| Formula | Space group | System | Method | Remark | Result |
|---|---|---|---|---|---|
| Mn-doped polar orthorhombic ZrO₂ (Pca2₁) with Mn on 6.25% of cation sites and charge-compensating vacancies on 3.12% of O sites | - | stress-free, one quasi-random Zr30Mn2O62 cell, uniform polarization reversal with the polar and spacer layers swapping roles | r²SCAN+rVV10 | - | average relative displacement of anions and cations on polarization reversal 0.526 Å; average dynamical charge per anion along the switching path -1.98 e |
| BaTiO₃ (perovskite, 8 f.u. cell, 6 Ca in place of Ba) | - | one quasi-random cell, stress-free, space group P42mc, pseudocubic axes a ≤ b ≤ c | PBEsol on r²SCAN+rVV10 geometries | not checked against measurements | site-averaged aa component of the Ti Born effective charge tensor 6.72 e; mean Born effective charge Z*bb of Ti 6.72 e; site-averaged BEC of Ti along c 5.80 e; site-averaged aa component of the O Born effective charge tensor -3.10 e; mean Born effective charge Z*bb of O -3.10 e; site-averaged BEC of O along c -2.81 e |
| bare amorphous Al2O3 | - | inhibitor layer of aniline (bound by aniline → C6H6N* + H*), 1.11 nm² cell | optB88-vdW//r²SCAN+rVV10 | r2SCAN+rVV10 missed its lab check on layers' densities and losses; one patch of a glass that a learned potential made | maximum coverage before sites run out or added molecules gain over 0.7 eV less than the first 2.7 molecules per nm² |
| bixbyite In2O3 | Ia-3 | interstitial O, net spin 1 μB at charge +1 and 0 μB at charge 0 | r²SCAN | - | mass-weighted displacement ΔQ between charge states +1 and 0 2.46 amu^½ Å; maximum atomic displacement between charge states +1 and 0 0.18 Å |
| iPrCpH adsorbed on bare Cu(111) | - | coverage 1.14 per nm², intact | vdW-DF2 | the same calculation in r2SCAN+rVV10 missed its lab check | adsorption energy (negative if bound) -0.63 eV |
| the gas-phase dissociative ionization e⁻ + VO2Br → VO2⁺ + Br + 2 e⁻ | - | - | B2GP-PLYP-D3(BJ)//ωB97X-D3(BJ) | not checked against measurements | reaction threshold energy from thermochemistry at 0 K 12.03 eV |
| clean m-ZrO₂(1̄11) | - | surface O atom (bonded to H and 2 Zr; 0.1 Å above the adsorbate-free surface's top heavy atom) beside reacted H2S (split into SH (on Zr) and H (on O)), coverage 0.75 per nm² | PBEsol ΔSCF on r²SCAN+rVV10 geometries | its lab check passed, but had no case like this; other products may be lower | O 1s XPS binding energy referred to the vacuum level of the surface before adsorption and calibrated to a single measured peak 536.69 eV; O 1s core-level shift with respect to the substrate line 1.35 eV |
| SrTiO₃ (perovskite, 8 f.u. cell, 1 Mg in place of Sr) | - | stress-free, space group Amm2 | GGA-PBEsol | not checked against measurements | theoretical electronic band gap 2.2 eV |
| Ru–TMM bond scission on Ru(101̄1) (Ru(TMM)(CO)* → Ru(CO)* + TMM*) | - | tmm: trimethylenemethane | RPBE//rev-vdW-DF2 | no saddle was found on the path | energy barrier of the proposed pathway from the adsorbed reactant 0.75 eV |
| amorphous In-Ga-Zn oxide (In:Ga:Zn = 2:1:1) | - | O vacancy (charge +1; the missing O was bonded to 3 In and 1 Zn; nearest metals In at 2.1 Å, Zn at 2.2 Å, In at 2.2 Å, In at 2.6 Å and Ga at 3.3 Å) | HSE | not checked against measurements; a learned potential made the glass; it may ionize in a larger cell | energy above the average of the two neighbouring charge states (positive values indicate a form that is never stable) 1.10 eV |
| Rh(PF₃)(g) dissociating to Rh(g) and PF₃(g) | - | - | PBE0-D3(BJ)//ωB97X-D3(BJ) | not checked against measurements; a ground state's spin is unsure; an atom's spin-orbit lowering may be too small | dissociation energy at 0 K 2.17 eV |
| gas-phase ion-pair formation e⁻ + GaMe(iPr) → GaMe⁺ + iPr⁻ + e⁻ | - | - | B2GP-PLYP-D3(BJ)//ωB97X-D3(BJ) | not checked against measurements | reaction threshold energy from thermochemistry at 0 K 9.14 eV |
| one V atom on free-standing pristine monolayer GaS | - | - | r²SCAN+rVV10 | not checked against measurements; assumes that the spin changes freely | through-sheet diffusion barrier from the deepest site 1.55 eV |
| Pd3Te2 | Cmcm | axes a < c < b | r²SCAN | - | a-axis length 3.896 Å; b-axis length 12.812 Å; length of lattice vector c 7.949 Å |
| CH₂CHCHCO* + O* → CHCHCHCO* + OH* step on the (111) surface of Rh | - | - | optB88-vdW//rev-vdW-DF2 | the same calculation in rev-vdW-DF2 missed its lab check | Ea relative to separately adsorbed reactants 1.70 eV |
| dissociative electron attachment to gas-phase CH₃F yielding CH₂F⁻ + H | - | - | B2GP-PLYP-D3(BJ)//ωB97X-D3(BJ) | not checked against measurements | reaction threshold energy from thermochemistry at 0 K 4.10 eV |